DFT results

| Formula | Symmetry | System | Method | Remark | Result |
|---|---|---|---|---|---|
| cubic AlAs | F4̄3m | knocked-on aluminum atom, PKA coordinated by 4 As, 144-atom supercell, 0 K, recoil direction [-1 -0.72 0.65], 11° from the direction to a bonded neighbor, impact parameter 0.5 Å with the As atom 2.4 Å ahead, single trajectory, PKA energy 22.6 eV | r2SCAN molecular dynamics | - | distance of the primary knock-on atom (PKA) from its initial position at 3.56 fs 0.45 angstrom; distance of the primary knock-on atom (PKA) from its initial position at 5.43 fs 0.67 angstrom; distance of the primary knock-on atom (PKA) from its initial position at 7.48 fs 0.89 angstrom; distance of the primary knock-on atom (PKA) from its initial position at 11.64 fs 1.15 angstrom; distance of the primary knock-on atom (PKA) from its initial position at 17 fs 1.13 angstrom; distance of the primary knock-on atom (PKA) from its initial position at 25.15 fs 1.09 angstrom |
| HfO2 | - | recoiling O atom, monoclinic baddeleyite structure, axes a < b < c, β = 99°, bonded to 3 Hf, 192-atom cell at 0 K, kicked along [0.28 -0.91 -1], 45° from pointing at a bonded neighbour, on a line that passes 0.3 Å from the O atom 2.5 Å ahead, one trajectory after a recoil of 39.1 eV | r2SCAN molecular dynamics | the pseudopotentials are a few % off in the closest collision | distance of the primary knock-on atom (PKA) from its initial position at 314.31 fs 0.14 angstrom; distance of the primary knock-on atom (PKA) from its initial position at 468.05 fs 0.25 angstrom |
| ZnGaInO₄ | - | knocked-on oxygen atom, layered, Ga/Zn-ordered structure, axes b < a < c, bonded to 2 Ga and 2 Zn, 182-atom cell at 0 K, kicked about 3° off [-100], 58° from pointing at a bonded neighbour, on a line that passes 0.5 Å from the Ga atom 3.9 Å ahead, one trajectory after a recoil of 24.8 eV | r2SCAN molecular dynamics | may be off, as a trajectory didn't conserve energy well | distance of the primary knock-on atom (PKA) from its initial position at 314.54 fs 4.04 angstrom; distance of the primary knock-on atom (PKA) from its initial position at 468.28 fs 3.75 angstrom |
| GaSb | F-43m | recoiling Ga atom, bonded to 4 Sb, 144-atom cell at 0 K, kicked along [0.34 0.92 -1], 49° from pointing at a bonded neighbour, on a line that passes 1.1 Å from the Ga atom 4.2 Å ahead, one trajectory after a recoil of 6.91 eV | r2SCAN molecular dynamics | - | distance of the primary knock-on atom (PKA) from its initial position at 5.19 fs 0.23 angstrom; distance of the primary knock-on atom (PKA) from its initial position at 7.79 fs 0.34 angstrom; distance of the primary knock-on atom (PKA) from its initial position at 13.14 fs 0.56 angstrom; distance of the primary knock-on atom (PKA) from its initial position at 18.74 fs 0.78 angstrom; distance of the primary knock-on atom (PKA) from its initial position at 27.8 fs 1.11 angstrom; distance of the primary knock-on atom (PKA) from its initial position at 40.91 fs 1.54 angstrom |
| Si₃N₄ | - | knocked-on silicon atom, β-Si₃N₄ type, single 106 eV recoil event from a site 4-fold coordinated by N, 182-atom simulation cell at 0 K, initial velocity tilted ≈3° from [0001] and 31° from head-on with a bonded atom, Si lying 2.9 Å along the initial line of flight and 0.1 Å off it | r2SCAN molecular dynamics | - | distance of the primary knock-on atom (PKA) from its initial position at 3.35 fs 0.87 angstrom; distance of the primary knock-on atom (PKA) from its initial position at 5.15 fs 1.28 angstrom; distance of the primary knock-on atom (PKA) from its initial position at 7.16 fs 1.67 angstrom; distance of the primary knock-on atom (PKA) from its initial position at 10.86 fs 2.11 angstrom; distance of the primary knock-on atom (PKA) from its initial position at 16.69 fs 2.42 angstrom; distance of the primary knock-on atom (PKA) from its initial position at 24.59 fs 2.69 angstrom |
| Si₂N₂O | - | knocked-on nitrogen atom, Si2N2O-type structure (a > b > c), 3 Si neighbours, 200 atoms, 0 K, knock-on launched ≈3° from [001], 63° off the nearest bonded-neighbour direction, 0.2 Å impact parameter with the N atom 4.8 Å ahead, single 61.6 eV recoil | r2SCAN molecular dynamics | - | distance of the primary knock-on atom (PKA) from its initial position at 2.32 fs 0.67 angstrom; distance of the primary knock-on atom (PKA) from its initial position at 3.5 fs 0.99 angstrom; distance of the primary knock-on atom (PKA) from its initial position at 5.12 fs 1.43 angstrom; distance of the primary knock-on atom (PKA) from its initial position at 7.69 fs 2.06 angstrom; distance of the primary knock-on atom (PKA) from its initial position at 11.58 fs 2.33 angstrom; distance of the primary knock-on atom (PKA) from its initial position at 17.21 fs 2.16 angstrom |
| GaInAs₂ | - | knocked-on indium atom, CuAu-ordered zinc blende, PKA bonded to 4 As, 144-atom supercell, 0 K, recoil ≈3° off [001], 50° from the nearest bond direction, impact parameter 2.0 Å to the As atom 1.7 Å ahead, single trajectory at E_PKA = 18.8 eV | r2SCAN molecular dynamics | - | distance of the primary knock-on atom (PKA) from its initial position at 838.92 fs 5.02 angstrom; distance of the primary knock-on atom (PKA) from its initial position at 1251.42 fs 5.76 angstrom |
| WSe2 | - | recoiling Se atom, 2H polytype, bonded to 3 W, 150-atom cell at 0 K, at r2SCAN+rVV10's lattice, kicked about 3° off the line of one of its bonds, towards that neighbour, 3° from pointing at a bonded neighbour, 46° from the c axis, on a line that passes 0.1 Å from the W atom 2.5 Å ahead, one trajectory after a recoil of 35.7 eV | r2SCAN molecular dynamics | - | distance of the primary knock-on atom (PKA) from its initial position at 692.94 fs 0.40 angstrom; distance of the primary knock-on atom (PKA) from its initial position at 1040.77 fs 0.66 angstrom |
| hexagonal GaN | P6₃mc | knocked-on gallium atom, WZ, 4 bonds to N, 192-atom cell, 0 K, knock-on ≈3° off [101̄0], 59° from head-on with a bonded atom, impact parameter b = 0.6 Å to N 3.7 Å ahead, E_PKA = 51.4 eV, single run | r2SCAN molecular dynamics | - | distance of the primary knock-on atom (PKA) from its initial position at 5.66 fs 0.67 angstrom; distance of the primary knock-on atom (PKA) from its initial position at 7.57 fs 0.89 angstrom; distance of the primary knock-on atom (PKA) from its initial position at 11.47 fs 1.33 angstrom; distance of the primary knock-on atom (PKA) from its initial position at 17.59 fs 1.96 angstrom; distance of the primary knock-on atom (PKA) from its initial position at 25.78 fs 2.63 angstrom; distance of the primary knock-on atom (PKA) from its initial position at 38.61 fs 3.35 angstrom |